Computed values

crystal, symmetry, system, theory, remark, result, experimental value
Ga2AlPTe3, Cm, -, LDA, doubtful: it includes the strain energy of another functional's geometry, heat of formation -0.3 eV atom⁻¹, -
CsGaTe2, Ama2, +2.25% shear deformation between [100] and [001], r2SCAN, -, electron band mass 0.76 mₑ, -
CaCrCoC2, I-4m2, ↑↑↓ spin order, HSE06, -, electronic density of states near the Fermi level (within about 0.4 eV) 0.165 states/eV per atom; spin polarization near the Fermi level 2.89 %, -
LuCuSb2, P4/nmm, -, AM05, -, electronic density of states near the Fermi level (within about 0.2 eV) 0.301 states/eV per atom, -
fluorite-type SiO2, Fm-3m, -, HSE06+BSE, -, refractive index at 589 nm including excitonic effects 1.996, SiO2 (tridymite): refractive index = 1.47 (at 589 nm)
MgAg5Al4, P4/mmm, same cell size and shape as MgPd5Al4, HSE12s, -, calculated band gap E_g 0.0 eV, -
Cs3RbO2, P-4m2, -, SCAN+rVV10, -, electron band mass 0.36 mₑ, -
PtCo5Al6, Cmmm, under 8 GPa pressure, PBEsol, -, electronic density of states near the Fermi level (within about 0.4 eV) 0.501 states/eV per atom; spin polarization near the Fermi level 17.81 %; largest local spin magnetic moment μ_spin 0.276 Bohr magnetons, -